Calculated properties

Within AM05, the (110) surface of alpha-Sn in Fd-3m (11.8 Å film, hydrogen-capped) is found to have an electron affinity (EA) of 4.13 eV.
The (11-20) surface of GaAlNAs in P3m1 (10.6 Å film) was studied in PBEsol+D3(BJ), where its electron affinity (EA) equals 4.18 eV.
A sheet of platinum disulfide (PtS2) in #164 (4-layer-thick film) was studied in PBE, where its electron affinity (EA) equals 4.70 eV.
A sheet of ordered In0.25Ga0.75Se in #8 (2-layer-thick film) was studied in LDA (remark: doubtful), where its electron affinity (EA) equals 4.48 eV.
Within PBE+D3(BJ), the (11-20) face of Ge3C in #187 (t_film = 9.1 Å) is found to have an electron affinity (EA) of 4.43 eV.
The (100) face of ordered In0.75Ga0.25Te0.5Se0.5 in #5 (t_film = 4.1 Å) was studied in PBEsol, where its electron affinity (EA) equals 4.05 eV.
A sheet of BN in P-6m2 (2 layers) was studied in HSE06@PBE (remark: doubtful), where its electron affinity (EA) equals 0.96 eV. In the lab, BN (cubic, F-43m) shows an electron affinity of -0.3 eV.
The (11-20) surface of LiCuHBr in R3m (5.6 Å film) was studied in PBE, where its electron affinity (EA) equals 2.76 eV.